Calculated properties

compound & case & theory & ¹⁴N isotropic hyperfine coupling constant [MHz] & nitrogen-14 anisotropic hyperfine parameter (A∥ − a)/2 [MHz] & ¹⁴N nuclear quadrupole coupling constant [MHz] & Voronoi atomic spin population ρ [electrons] \\
\hline
aluminum nitride & O$_\text{N}$-Li$_\text{Al}$ complex, charge 0, spin 1/2, about Cs symmetry, nucleus: N with 4 Al at 1.89 to 1.91 Å, 2.89 Å from the atom with the most spin, mean of 2 alike & DD-PBE0 on HSE06 geometries & 3.38 & 2.53 & 0.22 & 0.044 \\